Computed values

formula	space group	method	result
Sc4GaAsTe2	#10	r2SCAN	absorptive part of the interband relative permittivity at 0.5 eV 28; absorptive part of the interband relative permittivity at 0.75 eV 23; absorptive part of the interband relative permittivity at 1 eV 17; absorptive part of the interband relative permittivity at 1.25 eV 15; absorptive part of the interband relative permittivity at 1.5 eV 13; absorptive part of the interband relative permittivity at 2 eV 10
Ca-Ir-Sn compound Ca3Ir2Sn4	#12	r2SCAN	absorptive part of the interband relative permittivity at 3 eV 11; absorptive part of the interband relative permittivity at 5 eV 6.8
MgPd14Sb (magnesium palladium antimonide)	#123	r2SCAN	absorptive part of the interband relative permittivity at 3 eV 10; absorptive part of the interband relative permittivity at 5 eV 5.3
Ag-Zn-In compound Ag9ZnIn2	#123	r2SCAN	absorptive part of the interband relative permittivity at 0.5 eV 71; absorptive part of the interband relative permittivity at 0.75 eV 35; absorptive part of the interband relative permittivity at 1 eV 15; absorptive part of the interband relative permittivity at 1.25 eV 11; absorptive part of the interband relative permittivity at 1.5 eV 13; absorptive part of the interband relative permittivity at 2 eV 6.3
La2Pd2Cu	Immm	r2SCAN	absorptive part of the interband relative permittivity at 3 eV 11; absorptive part of the interband relative permittivity at 5 eV 7.7
Pd-Ag-Zn compound PdAgZn4	#65	r2SCAN	absorptive part of the interband relative permittivity at 0.5 eV 17; absorptive part of the interband relative permittivity at 0.75 eV 18; absorptive part of the interband relative permittivity at 1 eV 18; absorptive part of the interband relative permittivity at 1.25 eV 29; absorptive part of the interband relative permittivity at 1.5 eV 18; absorptive part of the interband relative permittivity at 2 eV 10
ScPdZnGa	F-43m	r2SCAN	absorptive part of the interband relative permittivity at 3 eV 10; absorptive part of the interband relative permittivity at 5 eV 11
Y-Ag-Zn-Al compound Y4AgZnAl2	#166	r2SCAN	absorptive part of the interband relative permittivity at 3 eV 14; absorptive part of the interband relative permittivity at 5 eV 4.4